First-principles data

At the BEEF-vdW level, a P_C center (site 1 of 7) in NbTa3Hf3C7 (space group I4mm) (14.3% P-doped) shows a density of states within about 0.4 eV of the Fermi level of 0.299 states/eV per atom.
According to DFT (r2SCAN), Os3Pu5 (space group C2/c) (remark: doubtful) has a density of states within about 0.4 eV of the Fermi level of 1.714 states/eV per atom, a spin polarisation near the Fermi level of 66.42 % and a largest spin moment on one atom of 5.103 μB.
According to DFT (PBEsol), a Sb_Ni center in L12 Ni3Ge (space group Pm-3m) (on 1 of 24 sublattice sites) (remark: doubtful: the average over energy may be far from the value at the Fermi level itself, and can even change the other way) has a density of states within about 0.4 eV of the Fermi level of 0.629 states/eV per atom.
According to DFT (r2SCAN), BiRh4Sr2Sb3 (space group C222) has a density of states within about 0.4 eV of the Fermi level of 0.645 states/eV per atom.
At the DFT (r2SCAN) level, PdZr2Ge2 (space group C2/m) shows a density of states within about 0.4 eV of the Fermi level of 0.454 states/eV per atom.
At the HSEsol level, Ni7Ta (space group P-6m2) shows a density of states within about 0.4 eV of the Fermi level of 0.736 states/eV per atom.
At the DFT-LDA level, PtSrSb (space group P-6m2) (remark: doubtful) shows a density of states within about 0.4 eV of the Fermi level of 0.482 states/eV per atom.
At the MS0 level, a Pt_Ru center in Ni3Ru3Mo2 (space group P-6m2) (on 1 of 9 sublattice sites) shows a density of states within about 0.4 eV of the Fermi level of 0.786 states/eV per atom.
According to DFT-LDA, IrPd (space group Fddd) has a density of states within about 0.4 eV of the Fermi level of 1.186 states/eV per atom.
At the rMS-RPBEl level, a W_Mo center in AlPd6Mo (space group P4/mmm) (on 1 of 4 sublattice sites) shows a density of states within about 0.4 eV of the Fermi level of 0.558 states/eV per atom, a spin polarisation near the Fermi level of 29.35 %, a net spin moment of the cell of 4.011 μB and a largest spin moment on one atom of 1.071 μB.
At the r²SCAN+rVV10 level, a neutral Sn vacancy in SnGeTe3 (space group P-31m) (30-atom cell) shows a density of states within about 0.4 eV of the Fermi level of 0.348 states/eV per atom.
At the hybrid DFT (HSE06) level, a Zn_Ga center in GaHf2C (space group P6_3/mmc) (on 1 of 8 sublattice sites) shows a density of states within about 0.4 eV of the Fermi level of 0.271 states/eV per atom.
According to OFR2, Al2MoW5 (space group P-4m2) has a density of states within about 0.4 eV of the Fermi level of 0.408 states/eV per atom.
According to DFT (PBEsol), Al substituting for Co (site 2 of 5) in Co5Pd2Ni (space group R3m) (20% Al) has a density of states within about 0.4 eV of the Fermi level of 1.087 states/eV per atom, a spin polarisation near the Fermi level of -56.82 %, a net spin moment of the cell of 7.366 μB and a largest spin moment on one atom of 1.809 μB.
At the TASK level, Y2Cu3Si (space group Fmmm) shows a density of states within about 0.4 eV of the Fermi level of 0.509 states/eV per atom.
According to DFT (r2SCAN), an O_C center (site 2 of 3) in Ti6C5F (space group C2/m) (on 1 of 20 sublattice sites) has a density of states within about 0.4 eV of the Fermi level of 0.327 states/eV per atom.
According to DFT (r2SCAN), a Ni_Pd center in PdPbO2 (space group Imma) (on 1 of 8 sublattice sites) has a density of states within about 0.4 eV of the Fermi level of 0.074 states/eV per atom.
According to BLYP, CoIr2Ru (space group I-4m2) has a density of states within about 0.4 eV of the Fermi level of 1.245 states/eV per atom.
According to DFT (r2SCAN), a Hg_Al center (site 3 of 3) in Al6Ru (space group Cmcm) (on 1 of 24 sublattice sites) has a density of states within about 0.4 eV of the Fermi level of 0.255 states/eV per atom.
At the mBEEF level, Ni substituting for Co in La5Co2Te (space group Fmmm) (1 in 8) shows a density of states within about 0.4 eV of the Fermi level of 0.918 states/eV per atom.
According to N12, CuNi3Mn2 (space group P4/mmm) has a density of states within about 0.4 eV of the Fermi level of 0.679 states/eV per atom, a spin polarisation near the Fermi level of -16.04 % and a largest spin moment on one atom of 3.379 μB.
At the hybrid DFT (HSE06) level, Ga3PtMg (space group I4mm) shows a density of states within about 0.4 eV of the Fermi level of 0.285 states/eV per atom.
According to hybrid DFT (HSE06), an Au_Ag center in Ag2YSr2 (space group P4/mbm) (on 1 of 12 sublattice sites) has a density of states within about 0.4 eV of the Fermi level of 0.684 states/eV per atom.
At the mTASK level, InRhLa (space group P31m) shows a density of states within about 0.4 eV of the Fermi level of 0.632 states/eV per atom.